Computed values

With DFT-r2SCAN, we obtain for non-crystalline Si:H (26 at.% H, 2.272 g/cc) (remark: a learned potential made the glass) a static dielectric constant ε_0 of 13.6. With DFT-r2SCAN, we obtain for amorphous Al62B32Mg6 oxide (remark: a learned potential made the glass) a static dielectric constant ε_0 of 7.41. With DFT-r2SCAN, we obtain for amorphous La65Hf35 oxynitride with 9% N (remark: a learned potential made the glass) a static dielectric constant ε_0 of 23.2. Calculations on non-crystalline Sn0.43Zn0.29Ga0.28Ox with DFT-r2SCAN (remark: a learned potential made the glass) yield a static dielectric constant ε_0 of 13.1. Calculations on non-crystalline Ta0.6Hf0.31Sc0.09Ox with DFT-r2SCAN (remark: a learned potential made the glass) yield a static dielectric constant ε_0 of 16.4. With DFT-r2SCAN, we obtain for amorphous Si50La34B16 oxide (remark: a learned potential made the glass) a static dielectric constant ε_0 of 10.6. With DFT-r2SCAN, we obtain for non-crystalline Hf-Y-La-O-N (cation ratio Hf:Y:La = 76:18:6, N/(N+O) = 0.24) (remark: a learned potential made the glass) a static dielectric constant ε_0 of 21.4. With DFT-r2SCAN, we obtain for non-crystalline Hf0.48Sc0.36La0.16Ox (remark: a learned potential made the glass) a static dielectric constant ε_0 of 23.8. With DFT-r2SCAN, we obtain for non-crystalline Si0.62B0.38Ox (remark: a learned potential made the glass) a static dielectric constant ε_0 of 3.65. Calculations on non-crystalline Al0.58Mg0.23La0.14Nb0.05Ox with DFT-r2SCAN (remark: a learned potential made the glass) yield a static dielectric constant ε_0 of 12.2. With DFT-r2SCAN, we obtain for amorphous Ta51Hf49 oxide (remark: a learned potential made the glass) a static dielectric constant ε_0 of 19.6. Calculations on amorphous Ta62Al38 oxide with DFT-r2SCAN (remark: a learned potential made the glass) yield a static dielectric constant ε_0 of 15.4. With DFT-r2SCAN, we obtain for non-crystalline Ag–As–Se (5 at.% Ag, 48 at.% As and 47 at.% Se) (remark: a learned potential made the glass) a static dielectric constant ε_0 of 15.1. With DFT-r2SCAN, we obtain for amorphous Hf58La25Al17 oxide (remark: a learned potential made the glass) a static dielectric constant ε_0 of 18.5. With DFT-r2SCAN, we obtain for non-crystalline Hf-Zr-O-N (cation ratio Hf:Zr = 79:21, N/(N+O) = 0.07) (remark: a learned potential made the glass) a static dielectric constant ε_0 of 22.2. Calculations on non-crystalline Ti0.71Ta0.29Ox with DFT-r2SCAN (remark: a learned potential made the glass) yield a static dielectric constant ε_0 of 27.3. Calculations on non-crystalline In–Ge–Te (15 at.% In, 23 at.% Ge and 62 at.% Te) with DFT-r2SCAN (remark: a learned potential made the glass) yield a static dielectric constant ε_0 of 25.9. With DFT-r2SCAN, we obtain for non-crystalline Al-Hf-O-N (cation ratio Al:Hf = 70:30, N/(N+O) = 0.32) (remark: a learned potential made the glass) a static dielectric constant ε_0 of 13.5. With DFT-r2SCAN, we obtain for amorphous Al50Te50 oxide (remark: a learned potential made the glass) a static dielectric constant ε_0 of 13.2. With DFT-r2SCAN, we obtain for non-crystalline hafnium zirconium tellurium oxide (Zr/(Hf+Zr+Te) = 0.34, Te/(Hf+Zr+Te) = 0.17) (remark: a learned potential made the glass) a static dielectric constant ε_0 of 19.5. With DFT-r2SCAN, we obtain for amorphous In54Sn25Zn21 oxide (remark: a learned potential made the glass) a static dielectric constant ε_0 of 14.8. Calculations on non-crystalline Si0.58B0.28Li0.14Ox with DFT-r2SCAN (remark: a learned potential made the glass) yield a static dielectric constant ε_0 of 4.14. With DFT-r2SCAN, we obtain for amorphous Ge16Sb16Se68 (remark: a learned potential made the glass) a static dielectric constant ε_0 of 12.8. With DFT-r2SCAN, we obtain for amorphous Si68Li16P16 oxide (remark: a learned potential made the glass) a static dielectric constant ε_0 of 4.15. With DFT-r2SCAN, we obtain for non-crystalline AlZrOx (Al:Zr = 80:20) (remark: a learned potential made the glass) a static dielectric constant ε_0 of 12.1. Calculations on non-crystalline SiMgOx (Si:Mg = 80:20) with DFT-r2SCAN (remark: a learned potential made the glass) yield a static dielectric constant ε_0 of 4.91. With DFT-r2SCAN, we obtain for non-crystalline Ge–Se–S (48 at.% Ge, 45 at.% Se and 7 at.% S) (remark: a learned potential made the glass) a static dielectric constant ε_0 of 22.8. Calculations on non-crystalline Pb0.48Hf0.2Ge0.17Te0.15Ox with DFT-r2SCAN (remark: a learned potential made the glass) yield a static dielectric constant ε_0 of 18.2. Calculations on non-crystalline Ge–Te–S (29 at.% Ge, 47 at.% Te and 24 at.% S) with DFT-r2SCAN (remark: a learned potential made the glass) yield a static dielectric constant ε_0 of 18.8. With DFT-r2SCAN, we obtain for non-crystalline gallium tin indium oxide (Ga0.5Sn0.32In0.18O1.66) (remark: a learned potential made the glass) a static dielectric constant ε_0 of 13.1. With DFT-r2SCAN, we obtain for non-crystalline B0.5Al0.31P0.19Ox (remark: a learned potential made the glass) a static dielectric constant ε_0 of 4.21. With DFT-r2SCAN, we obtain for non-crystalline Si0.42Al0.31B0.16Mg0.11Ox (remark: a learned potential made the glass) a static dielectric constant ε_0 of 6.47.